DFT results

Q: What does r2SCAN on r2SCAN+rVV10 geometries give for the reaction Si-O + HBr → Si-Br + H-O of one molecule with one Si-O bond in amorphous Hf2Si2O5N2 (at one 1.67 Å bond picked as typical, with the attacked Si bonded to 2 O and 2 N, and the leaving O to 2 Si at an angle of 129° to the bond) (remark: barely checked against measurements; a learned potential made the glass; other bonds change too; probably about 0.2 eV too low, to judge by coupled cluster on molecules; the search is unsure in glasses with a metal; the highest of 2 saddles)?
A: The transition-state energy (relative to the free gas and the empty glass) is 2.48 eV.

Task: estimate the PBE0-D3(BJ) on r2SCAN+rVV10 geometries result for the reaction Si-O + HCl → Si-Cl + H-O of one molecule with one Si-O bond in Si40O70 model of amorphous SiOₓ with x = 1.75 (single bond of length 1.65 Å chosen for a low saddle-point energy, nearest neighbours 3 O and 1 Si for the attacked Si and 2 Si for the leaving O, angle at the latter 146°) (remark: barely checked against measurements; the glass is a bond-switching model; probably about 0.2 eV too low, to judge by coupled cluster on molecules).
Answer: transition-state energy (relative to the free gas and the empty glass) 0.88 eV and activation barrier (from the molecule's lowest state beside the bond) 1.34 eV

Q: What does PBE0-D3(BJ) on r2SCAN+rVV10 geometries give for the reaction Si-Si + HBr → Si-Br + H-Si of one molecule with one Si-Si bond in amorphous SiC:H dielectric whose H atomic fraction is 42% (represented by Si40C44H60) (at a representative 2.39 Å Si–Si bond, attacked Si coordinated by 1 H, 2 C and 1 Si, leaving Si by 2 C and 2 Si at 95°, 115° and 130° to the bond) (remark: barely checked against measurements; the glass is a bond-switching model; probably about 0.2 eV too low, to judge by coupled cluster on molecules; the highest of 2 saddles)?
A: The transition-state energy (relative to the free gas and the empty glass) is 2.22 eV and the activation barrier (from the molecule's lowest state beside the bond) is 1.87 eV.

Task: estimate the r2SCAN+rVV10 result for the reaction Ti-O + H2 → Ti-H + H-O of one molecule with one Ti-O bond in non-crystalline SrTiO3 (one site chosen for a low-lying TS, bond length 1.79 Å, attacked Ti neighbors: 5 O, leaving O neighbors: 1 Ti + 3 Sr, angles to the bond: 108°, 119°, 131°) (remark: barely checked against measurements; a learned potential made the glass; other bonds change too; probably about 0.2 eV too low, to judge by coupled cluster on molecules; the search is unsure in glasses with a metal; reducing the cations instead may be far more favourable; the attacked bond doesn't fully break).
Answer: transition-state energy (relative to the free gas and the empty glass) 0.76 eV

Task: estimate the r2SCAN+rVV10 result for the reaction Si-O + HBr → Si-Br + H-O of one molecule with one Si-O bond in BPSG with an atomic ratio B:P:Si = 3:2:14 (modeled as Si28B6P4O75) (attack at the Si of one SiO4 unit, 1.61 Å bond taken as typical, leaving O shared by 2 Si with a bridging angle of 150°) (remark: barely checked against measurements; the glass is a bond-switching model; probably about 0.2 eV too low, to judge by coupled cluster on molecules).
Answer: transition-state energy (relative to the free gas and the empty glass) 1.72 eV and activation barrier (from the molecule's lowest state beside the bond) 2.10 eV

Task: estimate the PBE0-D3(BJ) on r2SCAN+rVV10 geometries result for the reaction La-O + H2S → La-SH + H-O of one molecule with one La-O bond in non-crystalline La2Si2O7 (at one 2.41 Å bond chosen for a low-lying TS, where the attacked La has 7 O neighbors and the leaving O has 1 Si and 2 La, at 97° and 121° to the bond) (remark: barely checked against measurements; a learned potential made the glass; other bonds change too; probably about 0.2 eV too low, to judge by coupled cluster on molecules; the search is unsure in glasses with a metal; the attacked bond doesn't fully break).
Answer: transition-state energy (relative to the free gas and the empty glass) -0.51 eV

Task: estimate the HSE06-D3(BJ)//r2SCAN+rVV10 result for the etch step (*Ge)2(*GeCl)SiCl + Cl(g) → (*Ge)(*GeCl)SiCl2 + *Ge• (Cl• breaking the Si-Ge back bond, from the Si side; Ge in place of three of the site's Si neighbours) on mono-Cl-terminated Si(100)-(2×1) (one Cl bonded to each dimer atom) (surface area of 1.18 nm² per cell) (remark: this method missed its lab check on barriers; its electronic state is in doubt; semilocal DFT tends to lower or remove radicals' barriers; the saddle covers only part of the step; the saddle may be that of another motion; without the halogen atom's spin-orbit coupling).
Answer: transition-state energy (relative to the separated reactants) -0.73 eV

Task: estimate the rev-vdW-DF2 on r2SCAN+rVV10 geometries result for the reaction Ge-Ge + H2S → Ge-SH + H-Ge of one molecule with one Ge-Ge bond in amorphous GeSe (mean over 3 typical bonds) (remark: barely checked against measurements; a learned potential made the glass; probably about 0.2 eV too low, to judge by coupled cluster on molecules; many such bonds gave no path; at some sites the attacked bond doesn't fully break; at some sites it includes a lasting rearrangement of the glass).
Answer: transition-state energy (relative to the free gas and the empty glass) 1.47 eV